Computed values

W2CoB2 in Immm was studied in HSE06 (remark: not checked against measurements; this method has a lower state, which isn't used), where its S_F, summed over both spins equals 29.7 Å⁻², its mean Fermi velocity v_F equals 5.24 ×10⁵ m/s and its density of states at the Fermi level equals 0.411 states/(eV atom).

CaCu2Ge2 in I4/mmm was studied in PBEsol (remark: not checked against measurements), where its S_F, summed over both spins equals 25.1 Å⁻², its mean Fermi velocity v_F equals 9.04 ×10⁵ m/s and its density of states at the Fermi level equals 0.298 states/(eV atom).

Within r2SCAN, OsSi in Pm-3m (remark: not checked against measurements) is found to have a S_F, summed over both spins of 19.0 Å⁻², a mean Fermi velocity v_F of 12.7 ×10⁵ m/s and a density of states at the Fermi level of 0.128 states/(eV atom).

Within TASK, CaNi2Ge2 in I4/mmm (remark: not checked against measurements) is found to have a S_F, summed over both spins of 30.9 Å⁻², a mean Fermi velocity v_F of 6.03 ×10⁵ m/s and a density of states at the Fermi level of 0.547 states/(eV atom).

Within r2SCAN + spin-orbit coupling, Pt2Al3 in P-3m1 (remark: not checked against measurements) is found to have a S_F, summed over both spins of 17.2 Å⁻², a mean Fermi velocity v_F of 10.2 ×10⁵ m/s and a density of states at the Fermi level of 0.169 states/(eV atom).

Within r2SCAN + spin-orbit coupling, TiRe in Pm-3m (remark: not checked against measurements) is found to have a S_F, summed over both spins of 45.9 Å⁻², a mean Fermi velocity v_F of 7.41 ×10⁵ m/s and a density of states at the Fermi level of 0.647 states/(eV atom).

Within r2SCAN + spin-orbit coupling, NiAs-type platinum monobismuthide (remark: not checked against measurements) is found to have a S_F, summed over both spins of 28.1 Å⁻², a mean Fermi velocity v_F of 9.16 ×10⁵ m/s and a density of states at the Fermi level of 0.455 states/(eV atom).

Within TASK, TiRh3 in Pm-3m (remark: not checked against measurements) is found to have a S_F, summed over both spins of 44.1 Å⁻², a mean Fermi velocity v_F of 5.76 ×10⁵ m/s and a density of states at the Fermi level of 0.829 states/(eV atom).